Calculated properties

According to HSE06, CuAuZnGeS$_4$ (I$\bar{4}$) has an energy of formation of -0.4 eV per atom.
According to PBEsol, BaYNi2Si2 (P4mm) has a density of 5.477 g/cm³, a mean distance to the nearest neighbour of 2.556 Å, a lattice constant a of 4.035 Å, a lattice constant c of 7.445 Å and a mean distance from the Y site to its 9 nearest neighbours of 2.934 Å.
At the PBEsol level, Ag$_3$AuSe$_2$ (R$\bar{3}$c) (keeping the Na$_3$AuSe$_2$ lattice) (remark: without LO-TO splitting) shows a top optical phonon of 252 cm⁻¹.
According to PBEsol, Sr$_6$Ag$_3$AlSn$_2$ (C2) (uniaxially strained by +1% along [001]) has a longest distance from Ag to its first shell of neighbours of 2.928 Å and a mean transverse strain of -0.216 %.
At the MS2 level, Y$_2$SSe$_2$ (Immm) shows a mean electron mass of 0.45 electron masses.
According to SevenNet-l3i5 (machine-learned potential), Al$_7$P$_4$Sb$_2$As (P1) has a bulk modulus of 64 GPa.
At the HSE06 level, SrPtP (P$\bar{6}$m2) (remark: without LO-TO splitting) shows a top optical phonon of 312 cm⁻¹.
At the SCAN+rVV10 level, YHBrI (P6$_3$mc) (at p = 2 GPa) shows a theoretical smallest direct gap of 3.687 eV.
At the r²SCAN+SOC level, YRu$_2$P$_2$ (I4/mmm) (applied [100]–[001] shear of +2.25%) shows a density of states within about 0.2 eV of the Fermi level of 0.357 states/eV per atom.
According to r²SCAN, Sc$_4$S$_3$O$_3$ (C2) has a hole mass (harmonic mean over directions) of 0.700 m_e, a shear modulus (Hill average) of 50.82 GPa, a Young's modulus (Hill average) of 130.3 GPa, a Poisson's ratio (Hill average) of 0.282 and a longitudinal speed of sound in a polycrystal of 7.306 km/s.
According to PBEsol+D3, Mg$_3$Zn$_5$S$_8$ (P3m1) (remark: doubtful: it includes the strain energy of another functional's geometry) has an energy of formation of -1.1 eV per atom.
According to PBEsol, CaLaAsTe (R3m) (remark: without LO-TO splitting) has a top optical phonon of 203 cm⁻¹.
At the PBEsol level, CaMg2WO6 (R3) shows a shear modulus (Hill average) of 63.79 GPa, a Young's modulus (Hill average) of 164.3 GPa, an elastic constant C11 of 234.6 GPa, an elastic constant C12 of 101.6 GPa, an elastic constant C13 of 71.45 GPa and an elastic constant C33 of 211.5 GPa.
According to HSE06, CaHgBr$_2$ (R$\bar{3}$m) has an energy of formation of -1.7 eV per atom.
At the PET-MAD-S 1.6 (machine-learned potential) level, Nb$_2$AlC (R$\bar{3}$m) ((0001) biaxial strain, ε = +1.5%) shows a volume of 15 Å³ per atom.
At the PBEsol level, ZrTi$_2$Ni$_3$Si$_3$ (P3m1) ((0001) biaxial strain, ε = -1.5%) (remark: doubtful) shows a mean electronic relative permittivity of 21.09 and a long-wavelength refractive index (mean over directions) of 4.593.
At the PBEsol level, Ge$_8$SiC (Imm2) ((001) plane strained biaxially by -3.6%, remaining dimensions unchanged) shows a density of states within about 0.2 eV of the Fermi level of 0.110 states/eV per atom, an energy relative to the unstrained cell of 33.75 meV/atom and a mean in-plane stress, positive in tension of -8.111 GPa.
According to PBEsol, Ga$_5$N$_2$P$_3$ (R3m) has an energy of formation of -0.2 eV per atom.
At the LAK level, KIrSe$_2$ (R3m) (remark: doubtful: it includes the strain energy of another functional's geometry) shows an energy of formation of -0.8 eV per atom.
According to HSE06, BaScZn$_4$ (Pmmm) has an elastic Debye temperature of 247.4 K.
At the HSE06 level, BaAgZn$_2$Ga (Imm2) shows a volume of 23 Å³ per atom.
At the r²SCAN level, BaNiSn2Ge (I4mm) shows a density of states within about 0.2 eV of the Fermi level of 0.337 states/eV per atom, a Drude plasma energy (mean over directions) of 3.980 eV, a Drude plasma energy (in the basal plane) of 4.165 eV, a Drude plasma energy (along c) of 3.579 eV, a resistivity times mean free path, ρλ (mean over directions) of 20.54 10⁻¹⁶ Ω m² and a resistivity times mean free path, ρλ (in the basal plane) of 19.22 10⁻¹⁶ Ω m².
According to HSE06, Cd$_2$AlBiO$_6$ (R3) (remark: without LO-TO splitting) has a top optical phonon of 691 cm⁻¹.
According to AM05, Hg$_4$As$_5$P$_3$ (P1) (remark: doubtful) has a hole mass (harmonic mean over directions) of 0.488 m_e.